Calculated properties

| compound | symmetry | system | functional | remark | substitution energy [eV] |
|---|---|---|---|---|---|
| fluorite-type cobalt disilicide | - | Pt_Co defect, site fraction 1/8 | DFT-PBEsol | - | 0.18 |
| TaNbCo6 | P4/mmm | Hf substituting for Ta, 1 in 4 | DFT-PBEsol | - | 0.02 |
| In2AlN3 | P3m1 | Ge_Al defect, site fraction 1/4 | DFT-r2SCAN | - | 3.33 |
| cadmium germanium phosphide | R3m | In_Ge defect, site fraction 1/7 | DFT (LDA) | doubtful: it includes the strain energy of another functional's geometry | -0.60 |
| TiSnS4 | P2/m | Bi_Ti defect, site fraction 1/4 | PBE+D3(BJ) | - | 3.47 |
| CdI2-type MgBr2 | P-3m1 | Te substituting for Br, under -0.5% of biaxial strain in the (0001) plane, 1 in 18 | PBE+D3(BJ) | - | 3.37 |
| Ga2AlP2Sb | P3m1 | Ge_P defect (next to 1 Al and 3 Ga), site fraction 1/8 | DFT-r2SCAN | doubtful: it includes the strain energy of another functional's geometry | 1.13 |
| cesium silver antimony chloride | I4/mmm | Br_Cl defect, site fraction 1/18 | DFT-PBEsol | - | 0.24 |
| Li3Al2 | R-3m | Cd_Al defect, in-plane biaxial strain of +1%, (0001) orientation (pseudocubic {111}), 1-in-14 substitution | DFT-PBE | doubtful: it includes the strain energy of another functional's geometry | -0.06 |
| GaB2P3 | I-4m2 | S_P defect (next to 2 B), site fraction 1/15 | RPBE | doubtful: it includes the strain energy of another functional's geometry | 1.00 |
| ordered LiTa0.5Nb0.5O3 | R3 | Mo_Ta defect, site fraction 1/4 | rSCAN | doubtful: it includes the strain energy of another functional's geometry | 4.19 |
| Mg2Zn4S3Se3 | P3m1 | Al_Zn defect (site 2 of 4), site fraction 1/12 | DFT-PBEsol | - | 0.82 |
| diamond cubic tin | - | Ga_Sn defect, site fraction 1/32 | DFT-PBEsol | doubtful | -0.08 |
| matlockite-type BaFI | - | Te_I defect, site fraction 1/8 | DFT-PBEsol | doubtful: it includes the strain energy of another functional's geometry | 2.69 |
| TiNb2N3 | P2_1/m | vanadium at the titanium position, site fraction 1/4 | r²SCAN+D3(BJ) | doubtful: it includes the strain energy of another functional's geometry | 1.35 |
| ordered NbAs0.75P0.25 | Cm | Sb_P defect, site fraction 1/6 | DFT-r2SCAN | - | 2.31 |
| InGa2Al3N6 | P3m1 | Zn substituting for Al (site 1 of 3), 1 in 9 | DFT-PBEsol | - | 4.15 |
| AgLi5AlSn | R3m | Mg_Ag defect, site fraction 1/4 | DFT-PBE | doubtful: it includes the strain energy of another functional's geometry | 0.15 |
| ordered Sn0.5Ge0.5 | P3m1 | P_Ge defect (site 2 of 3), site fraction 1/12 | PET-OMat-S (machine-learned potential) | - | 0.36 |
| SiGeN2O | P2_1 | Sb_Ge defect, site fraction 1/6 | DFT-PBE | - | 3.03 |
| thorium oxyselenide | P4/nmm | Te_Se defect, site fraction 1/8 | DFT-PBEsol | - | 1.19 |
| ordered In0.75Ga0.25Te0.25Se0.75 | P3m1 | I_Se defect (site 1 of 3), site fraction 1/12 | PBE+D3(BJ) | doubtful | 0.43 |
| WMoGe2Si2 | P4mm | Mn substituting for W, 1 in 4 | DFT-PBEsol | doubtful: it includes the strain energy of another functional's geometry | 0.37 |
| dolomite-type MgCdC2O6 | R-3 | Ca substituting for Mg, 1 in 4 | DFT-r2SCAN | - | -0.56 |